DFT results

- ordered In0.5Ga0.5P0.5As0.5 in Pmm2, #25, (010) surface plane, film thickness 6.1 Å: HISS theoretical band gap 0.8 eV
- Sc2SbSe in P-6m2: HSE density of states N(E) averaged over approximately EF ± 0.4 eV 0.365 states/eV per atom
- TiNbMo6 in Amm2, #38, neutral molybdenum vacancy (VMo) (site 4 of 4), cell size N_atoms = 32: r²SCAN average outward displacement of the defect's nearest neighbors -0.033 Å, maximum atomic displacement in the host lattice 0.082 Å
- MgPtAs in F-43m, #216, (110) surface plane, film thickness 12.8 Å: vdW-DF3-opt2 density of states N(E) averaged over approximately EF ± 0.2 eV 0.429 states/eV per atom
- V5Se2S2 in C2/m, #12, neutral sulfur antisite on the selenium site (S_Se), cell size N_atoms = 27: r²SCAN density of states N(E) averaged over approximately EF ± 0.4 eV 0.651 states/eV per atom
- YScN2 in I41/amd, #141, (001) surface plane, film thickness 13.9 Å: HISS CBM depth below vacuum 2.4 eV
- ordered Zn0.5Cd0.5GeN2 in Pc, #7: SevenNet-0 (machine-learned potential) isotropic shear modulus μ (Hill approximation) 69.39 GPa, isotropic Young's modulus in the Voigt–Reuss–Hill (VRH) scheme 180.1 GPa, highest Γ-point phonon frequency of the simulation cell 706.1 1/cm, mixing enthalpy with respect to Pna21 ZnGeN2 and Pna21 CdGeN2 19.67 meV per atom, νH 0.298, longitudinal sound velocity vl (polycrystalline) 6.229 km s⁻¹
- BeCdZnTe3 in P3m1, #156, (11-20) surface plane, film thickness 8.5 Å: PET-MAD-S 1.6 (machine-learned potential) surface formation energy 0.3 J/m^2
- Cs2ReFBr5 in I4mm, #107, neutral bromine vacancy (VBr) (site 1 of 2), 36-atom supercell, referenced to the pure elements: r²SCAN (remark: not the ground state) formation energy E_f 2.9 eV
- LiGdS2 in R-3m, #166: GGA-PBEsol cell volume per atom 20 Å3/atom
- WIr3Co2 in C2/m, #12, (110) surface plane, film thickness 10.1 Å: r²SCAN average distance from each atom to its closest neighbor 2.522 Å, z_max − z_min of the slab's atomic positions 9.154 Å, shortest interatomic distance 2.416 Å
- ordered InP0.5Sb0.5 in P3m1, #156, neutral antimony self-interstitial (Sb_i), cell size N_atoms = 36: r²SCAN theoretical energy of the lowest unoccupied state relative to the highest occupied state 0.000 eV
- ScHfPt4In2 in P-6m2, #187, neutral scandium vacancy (VSc), cell size N_atoms = 32: r²SCAN average outward displacement of the defect's nearest neighbors -0.026 Å, maximum atomic displacement in the host lattice 0.153 Å
- RuCu3Al8 in Pm-3m, #221, neutral ruthenium antisite on the aluminum site (RuAl), cell size N_atoms = 24: r²SCAN average outward displacement of the defect's nearest neighbors -0.025 Å, maximum atomic displacement in the host lattice 0.123 Å
- AgP3O8 in C2/m, #12, (110) surface plane, film thickness 4.1 Å: GGA-PBEsol surface formation energy 0.3 J/m^2
- Na2ThAg2Se4 in C2/m, #12: HSE a-axis length 15.54 Å, unit-cell parameter b 4.244 Å, unit cell dimension c 7.899 Å, calculated density 5.806 g/cm³, average distance from each atom to its closest neighbor 2.771 Å, conventional unit cell angle β 117.3 °